First-principles data

amorphous mixed oxide of indium, gallium and zinc in the atomic proportions 3:1:2, O atom (bonded to 3 In and 1 Zn; 3.19 Å from the defect) at an O vacancy holding one H (charge -1; as H on metal; the missing O was bonded to 3 In and 1 Zn; nearest metals In at 1.7 Å, In at 2.1 Å, In at 2.5 Å, In at 2.7 Å and Zn at 3.7 Å) by r2SCAN (remark: not checked against measurements; a learned potential made the glass; it may ionize in a larger cell; metals trap two of the electrons, and in HSE06 such forms are almost never as stable as charge +1; without the cell's charged background, about 0.2 eV higher per unit of positive charge; with the core hole its sign may differ) -> initial-state O 1s binding-energy shift (relative to its element's mean in the defect-free film) -0.21 eV, initial-state O 1s binding-energy shift (relative to the same atom without the defect) -0.07 eV
amorphous InGaZnO4 of low density (4.75 g/cm³), O atom (neighbours Zn at 1.85 Å (which has 3 O), In at 2.08 Å (6 O), In at 2.12 Å (5 O); 2.79 Å from the defect) at interstitial H (charge 0; as H on metal; nearest metals Zn at 1.7 Å, Ga at 2.0 Å, Zn at 3.3 Å, Zn at 3.7 Å and In at 3.7 Å) by HSE06 on r2SCAN geometries (remark: a learned potential made the glass; the structure isn't a minimum in HSE06; this form is never the stable one in HSE06) -> isotropic ¹⁷O hyperfine coupling -18.8 MHz, principal ¹⁷O hyperfine value (smallest in size) -0.2 MHz, principal ¹⁷O hyperfine value (middle in size) -0.7 MHz, principal ¹⁷O hyperfine value (largest in size) -55.5 MHz
H-covered AlN(0001)-2×2 with N adatoms, reaction Ga(CH3)3(g) + H* → Ga(CH3)2* + CH4(g) (exchange with a surface group; the molecule's C atom bonds to the surface group's H atom, and the rest of the molecule stays on the surface) at a surface N adatom, 1.00 nm² cell by RPBE//r2SCAN+rVV10 (remark: not checked against measurements; a higher saddle may lie on the way) -> activation barrier (from the adsorbed state) 1.49 eV, transition-state energy (relative to the separated reactants) 1.45 eV, reverse barrier (from the adsorbed products) 1.85 eV
adsorbed Si(CH$_3$)$_3$(OC(CF$_3$)(CHC(CF$_3$)(O))) species on the (0001) facet of Ru by rev-vdW-DF2 (remark: this method missed its lab check) -> adsorption energy (negative if bound) -2.79 eV, formation energy (against CH4(g), SiH4(g), H2O(g), HF(g) and H2(g)) 7.11 eV
V(OH) + O⁻ channel of DEA to gaseous VO(OH) by ωB97M-V//ωB97X-D3(BJ) (remark: not checked against measurements; unsure, as CCSD(T) disagrees) -> thermochemical threshold energy at 0 K 4.85 eV
Si(100)-(2×1), with one H on each dimer atom, reaction Si-H* + SiH3Cl → Si-SiH3* + HCl, 1.18 nm² cell by ωB97M-V//r2SCAN+rVV10 (remark: not checked against measurements) -> reaction energy (from the separated reactants to the adsorbed products) 0.49 eV, reaction energy (from the separated reactants to the separated products) 0.65 eV, desorption energy of the gaseous product 0.16 eV
isolated K⁰–Ba⁰ atom pair, lowest state found, a positive value means Ba is the positive end of the dipole by scalar-relativistic r2SCAN -> dipole moment (1.2 Å apart) 1.70 D, dipole moment (1.3 Å apart) -0.84 D, dipole moment (1.4 Å apart) 0.07 D, dipole moment (1.5 Å apart) -0.39 D, dipole moment (1.6 Å apart) 0.28 D, dipole moment (1.8 Å apart) 0.70 D
β-Ga2O3 (C2/m), vacancy on O's site, threefold (two octahedral Ga neighbors) O site, charge +2, no free-carrier scattering, averaged over directions by PBEsol (partly with r2SCAN force constants) + T-matrix and Boltzmann transport (remark: the same calculation in r2SCAN missed its lab check on dopants that give free carriers; the defect's scattering is probably a little low; a lower structure may have been missed; this charge state may not be the stable one) -> lattice thermal conductivity at 300 K (1e17 defects/cm³) 17.0 W/(m K), lattice thermal conductivity at 300 K (1e18 defects/cm³) 16.9 W/(m K), lattice thermal conductivity at 300 K (1e19 defects/cm³) 16.0 W/(m K), lattice thermal conductivity at 300 K (1e20 defects/cm³) 11.9 W/(m K), lattice thermal conductivity at 300 K (1e21 defects/cm³) 5.62 W/(m K)
short-circuited ZrN(111)/GaN(0001)/ZrN(111) capacitor with a wurtzite film and Zr-terminated electrodes, 8 cation layers thick, rock-salt ZrN strained to match the film, abrupt interfaces, single domain by PBEsol with a finer k-mesh on r2SCAN+rVV10 geometries (remark: the same calculation in r2SCAN+rVV10 missed its lab check; carriers spilled into the film in r2SCAN+rVV10, so barriers and fields reflect a pinned band edge, not the interface; includes any change in the interface's bonding) -> change in the electron barrier on polarization switching (pointing away from the electrode minus toward it) -1.46 eV
an O vacancy near the interface of amorphous Al2O3 on amorphous InGaZn4O7, 5.0 Å into the amorphous InGaZn4O7 from interface 1, at a site bonded to 1 Ga + 3 Zn, Fermi level at the VBM of amorphous InGaZn4O7, against O2 molecules by HISS (remark: one site in one model; includes a wider rearrangement of the stack; not checked against measurements) -> formation energy (charge +1) 1.54 eV, formation energy (charge 0) 3.26 eV
the gas-phase ion-pair formation e⁻ + Pd(PF3)3 → Pd(PF3)2⁺ + PF3⁻ + e⁻ by B2GP-PLYP-D3(BJ)//ωB97X-D3(BJ) (remark: not checked against measurements) -> thermochemical threshold energy at 0 K 10.08 eV
germanium-I, substitutional Be, charge state -2, free-carrier scattering neglected, defect concentration 1 × 10²⁰ cm⁻³ by HSE06 (partly with r2SCAN force constants) + T-matrix and Boltzmann transport (remark: the same calculation in r2SCAN missed its lab check on dopants that give free carriers; from a small supercell, whose images affect the defect strongly) -> lattice thermal conductivity at 300 K (with only the defect's mass change) 56.5 W/(m K), lattice thermal conductivity at 300 K (with only the defect's force-constant change) 58.0 W/(m K)
amorphous mixed oxide of indium, gallium and zinc in the atomic proportions 1:3:2, Ga atom (bonded to 4 O; 3.95 Å from the defect) at an O vacancy (charge 0; the missing O was bonded to 2 In and 1 Ga; nearest metals Ga at 1.6 Å, In at 1.7 Å, In at 2.2 Å, Zn at 2.7 Å and Ga at 2.7 Å) by LAK on r2SCAN geometries (remark: such values missed their lab check; a learned potential made the glass) -> quadrupole coupling C_Q of ⁷¹Ga 18.2 MHz
reaction Al(N(CH3)2)2(iPr-amd)* → Al(N(CH3)2)(iPr-amd)* + N(CH3)2* on Al/Co-terminated CoAl(110), iPr-amd: N,N'-diisopropylacetamidinate by rev-vdW-DF2 (remark: this method puts whole depositions too far uphill) -> reaction energy (each species adsorbed separately) -0.83 eV
rearranged, initially bare monoclinic HfO$_2$(001) surface at an adsorbed HBr coverage of 8.5 nm⁻², simulation cell with a 1.05 nm² cross-section parallel to the surface by r2SCAN+rVV10 (remark: a rebuilt layer, which a real surface needn't reach; from a provisional projection) -> mean ICOHP of the intact back bonds to O before the modification (surface Hf bonded to 1 Br of the added atoms) -5.13 eV, mean ICOHP of the intact back bonds to O after the modification (surface Hf bonded to 1 Br of the added atoms) -4.54 eV
gaseous Ru(O2CH), name: (formato)ruthenium by ωB97X-D3(BJ) -> Hirshfeld charge on the Ru atom 0.43 e, Hirshfeld charge on the formato ligand -0.43 e, Hirshfeld spin population on the Ru atom 2.86, Hirshfeld spin population on the formato ligand 0.14
acid hydrolysis of the Si-O bond in the silicon oxynitride cluster model Si(NH$_2$)(OH)$_2$-OSiH$_3$ by aqueous H$_3$O⁺, 3 additional explicit water molecules, 1 M etchant, associative pathway, not the lowest path found by LC-ωPBE-D3(BJ)/SMD//B3LYP-D4 (remark: this method missed its lab check) -> Gibbs energy barrier at 25 °C (largest rise from the reactants or any minimum reached first) 38.4 kJ/mol
cubic yttrium sesquioxide, O-site N, q = 0, S = 1/2, approximately C1 symmetry by r2SCAN on HSE06 geometries -> net spin on all the N atoms 0.84 electrons, net spin on all the O atoms 0.13 electrons, net spin on all the Y atoms 0.03 electrons
bare β-Si3N4(0001), surface Si atom (bonded to 3 N, and to O of the adsorbate; 1.7 Å below the adsorbate-free surface's top heavy atom; one of 2 alike) beside reacted O3 (split into O (on Si) and O2 (on N and Si)), coverage 0.67 per nm² by r2SCAN+rVV10 (remark: the surface is metastable, as it has a lower form; other products may be lower) -> shortest bond length Si-N 1.72 Å, longest bond length Si-N 1.75 Å, bond length Si-O (to the adsorbate) 1.64 Å
amorphous mixed oxide of indium, gallium and zinc in the atomic proportions 5:1:6, O atom (bonded to 2 In and 1 Ga; 2.90 Å from the defect) at interstitial H (charge +1; as a hydroxyl; nearest metals In at 2.6 Å, In at 2.6 Å, In at 2.7 Å, In at 2.8 Å and Zn at 3.5 Å) by LAK on r2SCAN geometries (remark: such values missed their lab check; a learned potential made the glass; includes a lasting rearrangement of the glass) -> quadrupole coupling C_Q of ¹⁷O 5.27 MHz
gas-phase reaction PtCl → Pt + Cl by r2SCAN-D4//PBE0-D3(BJ) (remark: not checked against measurements; spin-orbit coupling is treated only roughly; a ground state's spin is unsure; the program warned about an electronic state) -> bond dissociation enthalpy at 298 K 317.5 kJ/mol
tungsten-doped tetragonal Hf$_{0.5}$Zr$_{0.5}$O$_2$ (P42/nmc), 12.5% of cation sites occupied by W, with compensating vacancies on 6.25% of cation sites, fully relaxed Zr$_{14}$Hf$_{12}$W$_4$O$_{64}$ supercell, one special quasi-random structure by r2SCAN+rVV10 (remark: not checked against measurements; the tetragonal cell is distorted, and is tetragonal only on average) -> mean optical permittivity 5.00
gas-phase reaction ZrCp2Cl2 + H2O → ZrCp2Cl(OH) + HCl by ωB97M(2)//PBE0-D3(BJ) (remark: not checked against measurements; the saddle lies below the separated products; the barrier from the reactants' complex may be much higher) -> activation enthalpy at 298 K (one step, from separated reactants) 29.6 kJ/mol
oxygen interstitial defect in amorphous In-Ga-Zn oxide of metal composition In:Ga:Zn = 2:3:1, charge state -1, bonded neighbors of O: Ga (1.91 Å), Ga (1.99 Å), In (2.29 Å) by r2SCAN (remark: a learned potential made the glass) -> Bader charge of that O -1.11 e
surface decomposition of CH$_3$CCHCCH$_2$* to CH$_2$CCHCCH$_2$* + H* on the Al termination of θ-CuAl$_2$(001) by r2SCAN+rVV10//rev-vdW-DF2 (remark: the same calculation in rev-vdW-DF2 missed its lab check) -> activation barrier from the adsorbed reactant 1.08 eV
H$_2$S/SrO-terminated tetragonal SrTiO$_3$(001) (clean), associative (non-dissociative) adsorption at 0.83 nm⁻² by ωB97M-V//r2SCAN+rVV10 (remark: not checked against measurements; the real surface's reconstruction is left out; at best metastable, as a reacted form is lower in r2SCAN+rVV10) -> adsorption energy (negative if bound) -0.44 eV
clean Co(0001) surface, Cl atom (bonded to 3 Co of the surface; one of 2 alike) of reacted MoOCl4 (split into Cl2MoO (on Co) and 2 × Cl (on Co)), coverage 1.19 × 10¹⁴ cm⁻² by r2SCAN ΔSCF on r2SCAN+rVV10 geometries (remark: its lab check passed, but had no case like this; other products may be lower) -> core-level Cl 2p3/2 binding energy (from the Fermi level, calibrated to one measured line) 198.59 eV
alpha-germanium(II) telluride (R3m, #160), Cr interstitial, under the most favourable growth conditions for the dopant, Δμ_Cr = -1.27 eV relative to the elemental phase by r2SCAN+rVV10 with HSE06 band edges (remark: a lower state may be missing; not checked against measurements) -> formation energy with Fermi level at valence band top (charge +2) 1.95 eV, formation energy with Fermi level at valence band top (charge +1) 2.05 eV, formation energy with Fermi level at valence band top (charge 0) 2.75 eV, formation energy with Fermi level in mid gap 2.41 eV
Sb on Sn's site in free-standing monolayer 1T-SnS2 by rev-vdW-DF2 (remark: not checked against measurements) -> formation energy when neutral (from solid Sb and α-Sn) 1.04 eV
W(110) with a top layer of composition W0.75Ag0.25 by r2SCAN+rVV10 (remark: the added element's arrangement is assumed) -> d-band centre of top-layer Ag relative to the Fermi level -4.46 eV, d-band centre of top-layer W relative to the Fermi level 0.01 eV
SiClOC(CH$_3$)(CHC(CH$_3$)(O)) on the Si-terminated PtSi(011) surface (b < a < c) by RPBE//rev-vdW-DF2 (remark: the same calculation in rev-vdW-DF2 missed its lab check) -> formation energy (against CH4(g), H2O(g), SiH4(g), HCl(g) and H2(g)) 4.06 eV
(001)-oriented monoclinic HfO$_2$ between (001)-oriented TaC electrodes, O atom (bonded to 2 Hf at 1.92 to 1.96 Å with an angle of 110°; 2.4 Å into the monoclinic HfO2(001) from the electrode's outer plane) in a stack by PBEsol ΔSCF on r2SCAN geometries (remark: atoms' shifts narrowly missed their lab check; one small model of the interface; the oxide's binding energies are probably too high) -> core-level O 1s binding energy (from the Fermi level, calibrated to one measured line) 530.68 eV